{"formula": "UVO5 (uranium vanadium oxide)", "sg": "Pbcm", "xc": "r2SCAN+U", "calculated band gap [eV]": 1.07}